PBEsol+DMFT run on B₂CCo₂Y (I4/mmm) finished: long-time d-shell moment in the paramagnet (maximum over sites) = 0.266 μ_B, largest instantaneous d-shell magnetic moment = 1.443 μ_B, quasiparticle mass enhancement = 1.422
HISS run on brannerite-type O₆Ti₂U, (1 1 0) slab, 3.4 Å thick layer finished: ionization energy = 6.48 eV
r2SCAN run on AgIn₄ (I4/m), (1 1 0) slab, 4.9 Å thick layer (remark: doubtful: the k-mesh, or the interpolation on it, may be too coarse) finished: DOS near E_F (about ±0.2 eV) = 0.293 states/eV per atom
PET-OMAD-S (machine-learned potential) run on Ru₅Sc₄Zr (P4/mmm), (1 0 1) slab, 12.5 Å thick layer finished: specific surface energy = 2.36 J/m^2
r2SCAN run on Ge₂HfNi₃ (P6₃/mmc), (101̄0) slab, 3.5 Å thick layer finished: specific surface energy = 1.73 J/m^2
LDA run on K₂O₃SW (P1̄), substitutional tantalum impurity at the tungsten site, 1/4 substitution finished: net magnetic moment of the simulation cell (spin only) = 1 μ_B, max. atomic spin moment m_s = 0.487 μ_B
PET-OMat-S (machine-learned potential) run on AlCu₃Ti₂ (Cmmm) finished: V/N = 14.1 Å³/atom
MS1 run on Mg2ZnHgSe4 (Cm) (remark: doubtful: the cell isn't fully relaxed) finished: V/N = 26.3 Å³/atom
HSE06+D3(BJ) run on Ta7Se12 (C2/m), sheet, 1 layer finished: electron work function = 5.58 eV
r²SCAN+D3(BJ)+SOC run on Ba₂Sr₇ (P3̄m1), (101̄0) slab, 11.6 Å thick layer (remark: doubtful: it includes the strain energy of another functional's geometry) finished: specific surface energy = 0.47 J/m^2
LDA run on Fe2Co3Pd2 (C2/m) finished: magnetic moment per atom = 1.56 μ_B/atom
MS0 run on As₂GaIn₅P₄ (P3m1), neutral arsenic interstitial, simulation box of 36 atoms (remark: doubtful) finished: net magnetic moment of the simulation cell (spin only) = 0.333 μ_B, max. atomic spin moment m_s = 0.054 μ_B
r2SCAN run on Au₅CuMg₄ (P4/mmm), substitutional lithium impurity at the magnesium site (8-fold site), 1/16 substitution finished: DOS near E_F (about ±0.4 eV) = 0.257 states/eV per atom
optPBE-vdW run on AgCuPS₄ (I4̄), substitutional arsenic impurity at the phosphorus site, 1/5 substitution (remark: doubtful: it includes the strain energy of another functional's geometry) finished: substitutional energy = 1.02 eV
HSE06+D3(BJ) run on InO₃Sb (R3̄), atomically thin sheet, thickness of 3 layers finished: CBM depth below vacuum = 1.91 eV
r2SCAN run on AlAu₈ (C2/m), neutral gold vacancy (site 1 of 3), 27-atom host supercell, Au-rich regime finished: ΔE_f = 0.33 eV
SevenNet-l3i5 (machine-learned potential) run on Al2Si2SO5 (Cm) finished: modulus of rigidity (Hill average) = 62.08 GPa, Hill Young's modulus E_H = 154.8 GPa, highest zone-center phonon frequency of the computed cell = 760.3 cm^-1, energy of mixing ΔE_mix (reference states: AlSiO₃ and AlSiS₃, both in space group P3̄1m) = 61.35 meV per atom, Poisson's ratio ν_H in the Hill approximation = 0.247, polycrystalline longitudinal sound velocity = 7.808 km s⁻¹
PBEsol run on Cd₆S₅Se (P2/m), neutral cadmium interstitial, simulation box of 48 atoms finished: DOS near E_F (about ±0.4 eV) = 0.077 states/eV per atom
r2SCAN run on FeIrSi₂Y (I4̄m2) finished: V/N = 15.7 Å³/atom
r²SCAN+rVV10 run on AsCdNa (F4̄3m), (1 1 0) slab, 9.2 Å thick layer finished: specific surface energy = 0.51 J/m^2
r²SCAN+rVV10 run on In₂NNi₆ (P4/mmm), neutral indium vacancy, 36-atom cell, μ_i = μ_i(pure element) finished: ΔE_f = 2.29 eV
PBEsol run on O₄SrW (C2/c), substitutional titanium impurity at the tungsten site, 1/4 substitution finished: net magnetic moment of the simulation cell (spin only) = 2 μ_B, max. atomic spin moment m_s = 0.371 μ_B
LDA (VWN) run on BrNdO (P4/nmm) finished: magnetic moment per atom = 1.00 μ_B/atom
r²SCAN+D3(BJ) run on Mo₂SSe₂Te (Cm) finished: heat of formation = -0.70 eV atom⁻¹